1. (0001) face of beta-Si$_3$N$_4$ bearing 6.0 NH$_2$ and 6.0 NH species per square nanometre, C atom (in C4H13N2Si; bonded to 3 H and N; one of 4 alike) of the adsorbed product of the step N-H* + SiH(NMe2)3 → N-SiH(NMe2)2* + HNMe2, surface coverage 0.67 nm⁻²: r2SCAN ΔSCF on r2SCAN+rVV10 geometries (remark: not checked against measurements; the product may have lower forms) core-level C 1s binding-energy shift (relative to C bonded to 3 H and N in gaseous SiH(NMe2)3) -0.87 eV, initial-state part of the C 1s shift (relative to C bonded to 3 H and N in gaseous SiH(NMe2)3) -0.16 eV, final-state (screening) part of the C 1s shift (relative to C bonded to 3 H and N in gaseous SiH(NMe2)3) -0.71 eV
2. non-crystalline SiBCN with 8 atom % H (represented by Si$_{28}$B$_{24}$N$_{54}$C$_8$H$_{10}$), reaction Si-C + H2O → Si-OH + H-C of one molecule with one Si-C bond, one site picked for a low-lying TS, d(Si–C) = 1.93 Å, attacked Si bound to 3 N + 1 C, leaving C to 2 B + 2 Si, ∠Si–C–X = 95°, 112°, 129°: r2SCAN on r2SCAN+rVV10 geometries (remark: not checked against measurements; the glass is a bond-switching model; this glass's gap and easiest reactions may be those of defects) energy of the molecule beside the bond before it reacts (relative to the free gas and the empty glass) -0.50 eV
3. splitting of chemisorbed CH$_3$F into adsorbed CH$_3$ and a fluorine adatom on Si-terminated C54-type TiSi$_2$(111): rev-vdW-DF2 C-F distance in the transition state (breaking bond) 1.86 Å, magnitude of the transition state's imaginary frequency (rigid slab) 551 cm-1, net Bader charge on the adsorbate in the transition state -0.41 e, zero-point correction to the forward barrier -0.10 eV
4. aqueous conversion of [WO2(HPO4)(OH)(H2O)2]⁻ (distorted octahedral, singlet, ligand bound by 1 phosphoryl O, protonated at phosphoryl O) to [WO2(HPO4)(OH)]⁻ (trigonal bipyramidal, singlet, ligand bound by 2 phosphoryl O, protonated at phosphoryl O), balanced by liquid water; ligand, in any protonation state: phosphate: r2SCAN-D4/SMD//B3LYP-D4 with no outer waters (remark: not checked against measurements) standard Gibbs energy change at 25 °C 0.2 kJ/mol
5. the reaction Mo(CH2CHCH2)Cp(CO)2* → Mo(CH2CHCH2)Cp(CO)* + CO* on Mo(110) precovered with 1.1 (Cp) per nm², 1.75 nm² cell: harmonic transition-state theory on r2SCAN+rVV10//rev-vdW-DF2 (remark: the same calculation in rev-vdW-DF2 missed its lab check on clean surfaces' barriers; may be too fast, as any rise to the separated fragments isn't counted) log10 of the reaction probability per collision from the gas (300 °C, if the layer doesn't block it) 0.0
6. (101)-oriented α-cristobalite SiO$_2$ with a single-silanol surface concentration of 4.9 × 10¹⁴ cm⁻², C atom (in C12H33N4Ti; bonded to 3 H and C; one of 4 alike) of reacted Ti(NEtMe)4 (turned into C12H33N4Ti (with H from the slab, on O)), surface coverage 0.61 nm⁻²: PBEsol ΔSCF on r2SCAN+rVV10 geometries (remark: its lab check passed, but had no case like this; other products may be lower) core-level C 1s binding energy (from the vacuum level of the adsorbate-free surface, calibrated to one measured line) 290.11 eV
7. gas-phase reaction ZnMe(NHEt) → ZnMe + NHEt: r2SCAN-D4//PBE0-D3(BJ) (remark: not checked against measurements) bond dissociation enthalpy at 298 K 301.1 kJ/mol
8. NaAuSn (Pnma, #62), r2SCAN-relaxed structure, b < a < c: HSE06 mean Fermi velocity 8.91 ×10⁵ m/s
9. bare, unpassivated (110) InP, surface In atom (bonded to 3 P, and to S of the adsorbate; 0.4 Å below the adsorbate-free surface's top heavy atom) beside intact adsorbed EtSH, surface coverage 0.68 nm⁻²: r2SCAN ΔSCF on r2SCAN+rVV10 geometries (remark: its lab check passed, but had no case like this; its calibration, in a metal, may not carry over) core-level In 3d5/2 binding energy (from the vacuum level of the adsorbate-free surface, calibrated to one measured line) 449.30 eV
10. pristine (100) surface of TiN, reaction [C4H11O3Si]* + Ru(tmm)(CO)3 → [C4H11O3Si]Ru(tmm)(CO)2* + CO (Ru(tmm)(CO)3 = tricarbonyl(trimethylenemethane)ruthenium) at a full inhibitor layer of butyltrihydroxysilane (bound by Si(nBu)(OH)3 → SiC4H11O3* + ½ H2; 5.6 per nm²), 1.78 nm² surface unit cell: optB88-vdW//r2SCAN+rVV10 (remark: not checked against measurements; from a constrained structure, not a true saddle) transition-state energy (relative to the separated reactants) 7.81 eV
11. SiOₓ (amorphous, x = 1.5, cell formula Si$_{44}$O$_{66}$), reaction Si-Si + H2O → Si-OH + H-Si of one molecule with one Si-Si bond, at one 2.33 Å bond picked as typical, with the attacked Si bonded to 3 O and 1 Si, and the leaving Si to 1 O and 3 Si at angles of 104°, 108° and 114° to the bond, at the transition state: r2SCAN+rVV10 (remark: the glass is a bond-switching model; other bonds change too; the highest of 2 saddles) Bader charge of the attacked Si 2.93 e, Bader charge of the leaving Si 0.85 e, Bader charge of the molecule's O -1.28 e, Bader charge of the transferred H -0.65 e
12. SiF(CH$_3$)$_2$ adsorbed on the Ru(0001) surface: RPBE//rev-vdW-DF2 (remark: the same calculation in rev-vdW-DF2 missed its lab check) formation energy (against CH4(g), SiH4(g), HF(g) and H2(g)) -0.68 eV
13. interstitial O in amorphous In-Ga-Zn-O with an In:Ga:Zn atomic ratio of 1:1:4: HSE06 (relaxed in HSE06) (remark: a learned potential made the glass; not checked against measurements, and a related check on crystals missed) standard deviation over sites of the effective correlation energy U 0.38 eV
14. e + TiF$_2$(OH) → F + TiF(OH)+ + 2e (dissociative ionization, gas phase): ωB97M-V//ωB97X-D3(BJ) (remark: not checked against measurements) thermochemical threshold energy at 0 K 13.58 eV
15. reaction chain-C6* → 2 CCC* on Al/Rh-terminated RhAl(110), chain-C6: a chain of bare carbon atoms: RPBE//rev-vdW-DF2 (remark: not checked against measurements) reaction energy (each species adsorbed separately) 1.85 eV
16. amorphous In2O3, H atom (of a hydroxyl; nearest O at 0.990 and 1.82 Å; its O has In at 2.20 Å (which has 5 O), In at 2.24 Å (6 O), In at 2.35 Å (6 O)) at interstitial H (charge -1; as a hydroxyl; nearest metals In at 2.6 Å, In at 2.7 Å, In at 2.8 Å, In at 2.9 Å and In at 3.0 Å): HSE06 on r2SCAN geometries (remark: such values missed their lab check, which had only other elements; a learned potential made the glass; metals trap two of the electrons, and in HSE06 such forms are almost never as stable as charge +1; includes a lasting rearrangement of the glass) quadrupole coupling C_Q of ²H 0.221 MHz, field-gradient asymmetry η 0.05
17. In in place of one Si atom 3.1 Å below the Ni-terminated δ-Ni2Si(100) surface, axes b < a < c: r2SCAN+rVV10 on rescaled rev-vdW-DF2 geometries (remark: the same calculation in rev-vdW-DF2 missed its lab check on pure metals; the clean slab may be magnetic) substitution energy (In taken from gaseous InH3 minus 3/2 H2, Si returned to solid Si) 0.10 eV
18. fluorine interstitial (F_i) in amorphous In-Ga oxide with In:Ga = 2:1, site occupied as fluoride at defect charge -1, F lying 2.07 Å from one Ga and 2.24 and 2.29 Å from two In cations, electron chemical potential at the CBM, ½F$_2$ reference state: HSE06 (remark: a learned potential made the glass; not checked against measurements; one site in one model) formation energy (charge -1) -1.99 eV
19. low-density amorphous InGaZnO$_4$ (5.53 g/cm³), O atom (bonded to 2 In, 1 Ga and 1 Zn; 3.68 Å from the defect) at interstitial H (charge +1; as a hydroxyl; nearest metals Zn at 2.3 Å, Ga at 2.5 Å, In at 2.6 Å, Zn at 2.8 Å and In at 2.9 Å): HSE06 on r2SCAN geometries (remark: such values missed their lab check; a learned potential made the glass) quadrupole coupling C_Q of ¹⁷O -3.44 MHz
20. Ca and Zr co-doped wurtzite Al$_{0.75}$Sc$_{0.25}$N (8.33% and 8.33% of cation sites, respectively), single-domain, fully relaxed Al$_{28}$Sc$_{12}$Zr$_4$Ca$_4$N$_{48}$ supercell, one special quasi-random structure: GGA-PBEsol (remark: not checked against measurements) elastic constant C11 260 GPa, elastic constant C12 145 GPa, elastic constant C13 128 GPa, elastic constant C33 164 GPa, elastic constant C44 89 GPa
21. gaseous Zr(iPr)4: PBE0-D3(BJ) dipole moment 0.26 D, HOMO energy -6.33 eV, theoretical HOMO-LUMO gap 5.56 eV, zero-point energy 958.2 kJ/mol, standard entropy at 298 K 659 J/(mol K), harmonic wavenumber of the strongest infrared band 2996 cm-1
22. the reaction CH3NH* → CH2NH* + H* on Mo/N-terminated β-Mo2N(001): harmonic transition-state theory on rev-vdW-DF2 (remark: this method missed its lab check on barriers) log10 of the forward rate constant in s⁻¹ (200 °C) 6.5, log10 of the forward rate constant in s⁻¹ (300 °C) 7.5, log10 of the forward rate constant in s⁻¹ (400 °C) 8.2, log10 of the backward rate constant in s⁻¹ (300 °C, per site at unit coverages) 2.5
23. isolated neutral Ca–V atom pair, lowest-lying electronic state obtained: scalar-relativistic r2SCAN energy of the next electron configuration found above the lowest (2 Å apart) 0.53 eV, energy of the next electron configuration found above the lowest (2.2 Å apart) 0.42 eV, energy of the next electron configuration found above the lowest (2.4 Å apart) 0.37 eV
24. W (Im$\bar{3}$m, #229), one helium atom captured by a single vacancy, He coordinated by 14 W: r²SCAN (remark: rough, from a coarse k-mesh) relaxation volume -3.5 Å³